Calculated properties

| Compound | Space group | System | experimental value | Functional | Remark | Result |
|---|---|---|---|---|---|---|
| Co<sub>8</sub>NbTi<sub>3</sub> | P-4m2 | +1% uniaxial strain along [110] | - | GGA-PBEsol | - | volume 11.8 Å³ per atom |
| AlIn<sub>2</sub>P<sub>3</sub> | P3m1 | - | - | PBE+D3(BJ) | - | volume 23.8 Å³ per atom |
| AlGa<sub>2</sub>NAs<sub>2</sub> | I-4m2 | - | - | PET-OMAD-S (machine-learned potential) | - | volume 18.4 Å³ per atom |
| TaK<sub>2</sub>AsO<sub>6</sub> | Fm-3m | - | - | GGA-PBE | - | mass density 6.069 g cm⁻³; ⟨d<sub>NN</sub>⟩ 2.068 angstrom; unit cell dimension a 7.779 angstrom; avg. 1NN shell distance (K site) 2.751 angstrom |
| γ-P<sub>3</sub>N<sub>5</sub> | - | -3.6% biaxial strain in the (001) plane, other dimensions held | - | rSCAN | - | electron effective mass 1.26 mₑ |
| AuO<sub>2</sub> | Fm-3m | - | - | MACE-MPA-0 (machine-learned potential) | without LO-TO splitting | highest phonon wavenumber at q = 0 (without LO–TO splitting) 389 cm-1 |
| Ti5Ge3 | P63/mcm | - | a = 7.56, c = 5.23 Å (D8_8) | GGA-PBEsol | - | unit cell dimension a 7.500 angstrom; lattice constant c 5.151 angstrom; mass density 6.051 g cm⁻³; ⟨d<sub>NN</sub>⟩ 2.569 angstrom; min. Ge–1NN distance 2.567 angstrom; maximum first-shell bond length around germanium 3.057 angstrom |
| Zn<sub>2</sub>BeS<sub>2</sub>Se | P3m1 | - | - | GGA-PBE | - | electron effective mass 0.18 mₑ |
| W2C | P-31m | - | - | GGA-PBEsol | - | bulk modulus 358 GPa |
| LiAgO | P4/mmm | - | - | SevenNet-0 (machine-learned potential) | - | bulk modulus 76 GPa |
| ordered Ga<sub>0.5</sub>Al<sub>0.5</sub>As | F-43m | - | - | GGA-PBEsol | - | theoretical bandgap energy 0.79 eV |
| V<sub>8</sub>K<sub>3</sub>O<sub>17</sub> | Cm | - | - | PBE+U | - | magnetic moment 0.32 μB/atom |
| body-centered tetragonal ZnO | - | - | ZnO (P63mc): formation enthalpy -348.28 kJ/mol (298.15 K) | GGA-PBE | - | heat of formation -1.41 eV per atom |
| ScLaO<sub>3</sub> | P2/m | - | - | GGA-PBE | - | electron effective mass 1.26 mₑ |
| Cd6SeSTe4 | C222 | - | - | r²SCAN | - | hole effective mass (harmonic mean over directions) 0.220 mₑ |
| GeSi<sub>2</sub> | P-3m1 | -1% biaxial strain in the (0001) plane | - | GW (G0W0 from PBEsol) | - | theoretical bandgap energy 0.89 eV |
| GeZrO3 | Amm2 | - | - | HSE06@PBE | - | theoretical bandgap energy 3.57 eV |
| In<sub>3</sub>AlCd<sub>2</sub>O<sub>8</sub> | R-3m | +3.6% biaxial strain in the (0001) plane | - | HSE06@PBE | - | theoretical minimum vertical band gap 2.149 eV |
| CaSrNF | R3m | - | - | SevenNet-0 (machine-learned potential) | - | Voigt–Reuss–Hill shear modulus 25.53 GPa; VRH Young's modulus 66.99 GPa; elastic constant C<sub>11</sub> 116.7 GPa; elastic constant C<sub>12</sub> 44.74 GPa; elastic constant C<sub>13</sub> 31.04 GPa; elastic constant C<sub>33</sub> 93.39 GPa |
| ordered In<sub>0.2</sub>Al<sub>0.8</sub>Sb | Cm | - | - | HSE | - | theoretical bandgap energy 1.71 eV |
| ZrO2 | P42/nmc | +0.8% uniaxial strain along [100] | unstrained ZrO2 (tetragonal, P42/nmc): band gap 5.8 eV | GW (G0W0 from LDA) | - | theoretical bandgap energy 5.71 eV |
| 18R-ZnS | R3m | +0.5% uniaxial strain along [0001] | unstrained ZnS (hexagonal (C6v)): electron mass 0.28 m_e (single crystal) | GGA-PBEsol | - | electron effective mass 0.17 mₑ |
| ordered BiBr<sub>1.5</sub>I<sub>1.5</sub> | - | two-dimensional (2D) nanosheet, +1.2% uniaxial strain in its plane, at right angles to a shortest lattice vector | - | GGA-PBE | doubtful | IP 6.77 eV |
| Cr<sub>2</sub>AgK<sub>3</sub>O<sub>8</sub> | P-3m1 | - | - | MACE-MPA-0 (machine-learned potential) | without LO-TO splitting | highest phonon wavenumber at q = 0 (without LO–TO splitting) 944 cm-1 |
| AlB<sub>2</sub>P<sub>2</sub>Sb | P3m1 | - | - | MACE-MPA-0 (machine-learned potential) | - | heat of formation 0.01 eV per atom |
| Ti<sub>5</sub>C<sub>2</sub>N<sub>3</sub> | R-3m | -3% biaxial strain in the (0001) plane | - | MACE-MPA-0 (machine-learned potential) | - | strain energy 34.82 meV atom⁻¹; average in-plane normal stress (+ tensile, − compressive) -19.80 GPa |
| ZnPbSSe | Pmm2 | - | - | GGA-PBE | - | theoretical bandgap energy 0.49 eV |
| ZrTiGe<sub>2</sub>O<sub>8</sub> | I-4m2 | - | - | r2SCAN+rVV10 | - | volume 11.2 Å³ per atom |
| Ni<sub>2</sub>MnScP<sub>2</sub> | Pmn2<sub>1</sub> | +1% biaxial strain in the (001) plane | - | SevenNet-0 (machine-learned potential) | - | volume 12.9 Å³ per atom |
| TaNbB2 | Cc | - | - | rSCAN | doubtful: it includes the strain energy of another functional's geometry | energy per atom referenced to the Amm2 atomic arrangement 0.355 meV atom⁻¹ |
| InBP<sub>2</sub> | R3m | +2% biaxial strain in the (0001) plane | - | LDA | doubtful: the gap is so narrow that the bands may be crossed or inverted | theoretical minimum vertical band gap 0.257 eV |
| ordered Mg<sub>0.5</sub>Zn<sub>0.5</sub>Te | P3m1 | +1.2% biaxial strain in the (0001) plane | - | GLLB-SC | - | theoretical minimum vertical band gap 2.285 eV |